Calculated properties

α-cristobalite SiO2(101) with 4.9 single silanols per nm², gain peak (mostly the O-H stretch of weakly hydrogen-bonded OH bonded to Si; the higher in wavenumber of 2 such) in the infrared difference spectrum (after less before, reacting groups only, field normal to the surface, 20 cm-1 line width) of the step O-H* + HfCl4 → O-HfCl3* + HCl, 1.6 nm² cell
functional: r2SCAN+rVV10
remark: such values missed their lab check in r2SCAN+rVV10; the product may have lower forms
vibrational frequency in the harmonic approximation: 3777 cm^-1

diamond cubic Si (space group Fd3̄m, No. 227), Te_Si-Oᵢ associate, charge 0, Cs symmetry, local vibrational mode: the 2nd highest of 2, mostly of atoms other than the defect's O
functional: HSE06 at r2SCAN's lattice
vibrational wavenumber in the harmonic approximation using a cell with 64 sites and a single k point: 647 cm^-1

hydroxylated (001) face of monoclinic-phase HfO₂ with bridge-bonded OH at an areal density of 7.6 nm⁻², band of the bend of OH bonded to two Hf (the highest in wavenumber of 3 such; 2 modes per cell) at the reacting site before the step O-H* + SiMe3(NMe2) → O-SiMe3* + HNMe2, 1.1 nm² cell
functional: DFT (PBEsol)
remark: such values missed their lab check in r2SCAN+rVV10
harmonic band position averaged over modes with intensities as weights: 1128 cm^-1